CdSb2O4 (space group P2_1/m, No. 11) | HSE06 | calculated bandgap: 3.28 eV
rhodium with successive overlayers of Co1, Re1 and Zn1 (strain +1.5%) | PBEsol | elastic energy of the magnetic layer and cap: 0.700 J/m^2
Cs4LiSiO4 (space group P-4, No. 81), (1 2 0) slab | PBE | work function: 1.49 eV
1.5 µm of Al3InAsP3, doped to 1e15 cm⁻³ | diode avalanche simulation with ionisation coefficients from HSE06-matched PBE bands and PBE phonons | BV: 91.2 V
CsBa3Si4 (space group P21/m), (001) surface | PBE | work function: 1.47 eV
H2N–Si(NH)–O–Si–H dimers at +1.5% strain | PBE | energy cost of strain and steric crowding: 0.70 eV per dimer
PbCd2TiO6 (space group R3, No. 146) | r²SCAN+rVV10 | formation energy: -1.86 eV atom⁻¹
Si: silicon with 2 O and 1 H added, in charge state −1, structure ee5859 | PBEsol | total energy change from the initial state: -0.08 eV
Sr2Ir (space group Fm-3m, No. 225) | PBE | formation energy: -0.07 eV atom⁻¹
Al2O3: α-Al2O3 with 3 H added, in charge state +1, structure 36ef7f | PBEsol | total energy change from the initial state: -1.14 eV
AcTlGe (space group Imma, No. 74) | r2SCAN | formation energy: -0.53 eV atom⁻¹
B-decorated Σ7(21-30) boundary of Ru | PBE | solute segregation energy: -2.14 eV per solute | grain-boundary embrittlement energy E_emb: -0.401 eV per solute | ΔE_seg of the most weakly bound solute: -2.14 eV | expansion normal to the grain boundary: 0.377 Å